Computed values

DFT (r2SCAN) predicts that Hf6CoSn2 in P-62m has a cell volume per atom of 20.5 Å3/atom.
DFT (r2SCAN) gives PtInGa3 in P2_1/m a cell volume per atom of 18.3 Å3/atom.
DFT (r2SCAN) predicts that Ho2Pt in Pnma has a cell volume per atom of 24.3 Å3/atom.
DFT (r2SCAN) predicts that Cu3Ag in I4/mmm has a cell volume per atom of 12.9 Å3/atom.
DFT (r2SCAN) predicts that PdTi4S8 in R-3m has a cell volume per atom of 19.3 Å3/atom.
DFT (r2SCAN) gives ZrPd8Bi2 in P-1 a cell volume per atom of 17.1 Å3/atom.
DFT (r2SCAN) predicts that Be4MnSe5 in I-4 has a cell volume per atom of 18.6 Å3/atom.
DFT (r2SCAN) predicts that Nb4Mo3Mn in P4/mmm has a cell volume per atom of 16.4 Å3/atom.